When Ti4Mn2C (Fd-3m) is calculated with r²SCAN, the rigidity modulus is 67 GPa and the E-modulus is 171 GPa. We ran r2SCAN+rVV10 on TeSeO (#1) and found that its formation energy is -0.53 eV atom⁻¹. We ran HSE06 on NiRbO2 (#122) and found that its theoretical band-gap energy is 3.20 eV. We ran r2SCAN+rVV10 on a (01-12)-oriented surface of Hg3P2I2 (#166) and found that its E_vac − E_VBM is 5.86 eV. When Os6NbTa (#187) is calculated with r²SCAN, the volumetric mass density is 19.72 g/cm^3, the formation energy with respect to competing phases is 71 meV per atom, the cohesive energy per atom is 7.92 eV atom⁻¹ and the DOS at the Fermi level is 1.21 per eV per atom. When WMgLu2O4N2 (#4) is calculated with r2SCANh, the theoretical min. direct gap is 4.18 eV, the theoretical band-gap energy (incl. SOC) is 4.02 eV, the volumetric mass density is 9.47 g/cm^3 and the formation energy with respect to competing phases is 100 meV per atom. We ran HSE06 with spin-orbit coupling where it matters, at 300 K on Ge6AsTe6Br3 (#160) (carriers: electrons) and found that its HSE06 electron DOS mass is 0.73 m_0. We ran G0W0@r2SCAN (with r2SCAN's spin-orbit coupling added) on CaSiAs2 (I-42d) and found that its theoretical Eg^dir (G0W0+SOC) is 2.33 eV and its theoretical energy of the minimum direct gap above Eg in G₀W₀ with SO coupling is 0.47 eV. When Sc2CuTeO6 (#2) is calculated with r2SCAN+rVV10, the volume per atom is 12.0 Å³/atom. When Zn2HgMgS4 (#82) is calculated with r²SCAN, the rigidity modulus is 25 GPa and the E-modulus is 67 GPa. When Ag2CdO4 (I41/a) is calculated with r²SCAN, the magnetic moment is 0.00 Bohr magnetons per atom. We ran r2SCAN+U+rVV10 on VSnO2 (#2) and found that its formation energy is -1.86 eV atom⁻¹.